With DFT-HSE06, we obtain for gallium-site iridium (IrGa) in monoclinic Ga<sub>2</sub>O<sub>3</sub> (most stable geometry for each charge state) (remark: the supercell may bias an open shell's anisotropy; not checked against measurements) a slope of defect formation energy vs. (001) biaxial tensile strain, charge state +2, Fermi level at VBM of -47 meV/% and a dE^f/dε under [100] uniaxial tension, charge state +2, E<sub>F</sub> = E<sub>V</sub> of 16 meV/%.
With DFT-HSE06, we obtain for In on Hf's site next to Nb on Hf's site in monoclinic HfO2 (space group P21/c) (in its lowest form at each charge) (remark: the supercell may bias an open shell's anisotropy; not checked against measurements) a slope of defect formation energy vs. (001) biaxial tensile strain, charge state -1, Fermi level at VBM of -36 meV/% and a dE^f/dε under [100] uniaxial tension, charge state -1, E<sub>F</sub> = E<sub>V</sub> of -43 meV/%.